Computed values

According to harmonic transition-state theory on RPBE//rev-vdW-DF2, the reaction CH3O* → HCHO* + H* on N-terminated ε-TaN(10-11) has a log₁₀ of the forward rate constant k_f (s⁻¹) at 200 °C of 1.7, a log₁₀ of the forward rate constant k_f (s⁻¹) at 300 °C of 3.6, a log₁₀ of the forward rate constant k_f (s⁻¹) at 400 °C of 4.9 and a base-10 logarithm of the per-site reverse rate constant in s⁻¹ at 300 °C and unit coverages of -1.3. According to harmonic transition-state theory on RPBE//rev-vdW-DF2, the decomposition of AlH(CH₃)₂* to Al(CH₃)₂* + H* over Al/Co-terminated CoAl(110) in the presence of coadsorbed CH₃ (6.6 nm⁻²) (0.91 nm² surface supercell) (remark: the layer rearranges into a higher form than its reference, and a lower one may exist) has a log₁₀ of the forward rate constant k_f (s⁻¹) at 200 °C of 12.4, a log₁₀ of the forward rate constant k_f (s⁻¹) at 300 °C of 12.4 and a log₁₀ of the forward rate constant k_f (s⁻¹) at 400 °C of 12.4. According to harmonic transition-state theory on r2SCAN+rVV10//rev-vdW-DF2, the reaction AlH(N(CH3)2)2* → Al(N(CH3)2)2* + H* on Al/Cu-terminated θ-CuAl2(101) (remark: the same calculation in rev-vdW-DF2 missed its lab check on barriers) has a log₁₀ of the forward rate constant k_f (s⁻¹) at 200 °C of 9.9, a log₁₀ of the forward rate constant k_f (s⁻¹) at 300 °C of 10.7, a log₁₀ of the forward rate constant k_f (s⁻¹) at 400 °C of 11.3, a base-10 logarithm of the per-site reverse rate constant in s⁻¹ at 300 °C and unit coverages of 10.9 and a reactive sticking coefficient at 300 °C (log10) of 0.0. According to harmonic transition-state theory on optB88-vdW//rev-vdW-DF2, the surface reaction SiHCl₃* → SiHCl₂* + Cl* on silicon-terminated tetragonal WSi₂(112) precovered with 9.6 CO/nm² (1.24 nm² surface supercell) (remark: the same calculation in rev-vdW-DF2 missed its lab check on clean surfaces' barriers; the surface itself rearranges; the layer rearranges into a lower form than its reference; the layer has a lower arrangement that the search missed; counts from the reactant's rearranged layer; the top may be too high, as its layer is in a higher form than the reactant's; the search may have missed a lower arrangement of the layer; may include a further rebuilding of the surface; the layer is metastable) has a log₁₀ of the forward rate constant k_f (s⁻¹) at 200 °C of 0.6, a log₁₀ of the forward rate constant k_f (s⁻¹) at 300 °C of 2.6 and a log₁₀ of the forward rate constant k_f (s⁻¹) at 400 °C of 4.0.